Calculated properties

Within PBEsol+DMFT, monoclinic Y₂Co₂CSi₂ in #12 (at 1.5 GPa) is found to have a largest screened d-shell local moment in the paramagnetic phase of 0.129 μB, a largest unscreened (instantaneous) d-shell local moment of 1.413 μB and a quasiparticle mass enhancement of 1.165.

tetragonal Zr₂NbAu in #123 was studied in r2SCAN (remark: doubtful), where its average Fermi velocity equals 3.927 10⁵ m/s.

Within PBEsol, orthorhombic AgTlSTe in #24 (remark: without LO-TO splitting) is found to have a highest-frequency Γ mode without LO–TO splitting of 245 cm-1.

Within r2SCAN+SOC, tetragonal Pd₂InCu₃ in #123 is found to have an atomic volume of 14.2 Å3/atom.